First-principles data

formula; space group; system; method; result
MoRuGe4 (molybdenum ruthenium germanide); #11; (010) facet, d_slab = 7.0 Å; rev-vdW-DF2; DOS within ~0.2 eV of E_F 0.400 states/eV per atom
Zr8Au; I4/mmm; (101) surface, 11.6 Å film; HSE06; DOS within ~0.2 eV of E_F 0.918 states/eV per atom
Sr-Mg-In compound Sr8MgIn2; #71; (010) facet, d_slab = 9.6 Å; TM; DOS within ~0.2 eV of E_F 0.891 states/eV per atom
Ir2In5; C2/c; (001) surface, 11.4 Å film; r²SCAN; DOS within ~0.2 eV of E_F 0.350 states/eV per atom
La2RhAs2 (lanthanum rhodium arsenide); #194; (10-10) facet, d_slab = 11.0 Å; r²SCAN; DOS within ~0.2 eV of E_F 0.567 states/eV per atom
Cr2B; -; (010) film, about 7 Å thick, with Fe for the outermost Cr; PBEsol; "DOS within ~0.2 eV of E_F 1.001 states/eV per atom; spin polarization near E_F -9.23 %; largest atomic spin magnetic moment 1.693 Bohr magnetons"
RbKN4 (rubidium potassium nitride); #12; -; LDA; DOS within ~0.2 eV of E_F 0.549 states/eV per atom
Zr-Mo-Au compound Zr2MoAu; #123; (110) facet, d_slab = 9.6 Å; optB88-vdW; DOS within ~0.2 eV of E_F 0.911 states/eV per atom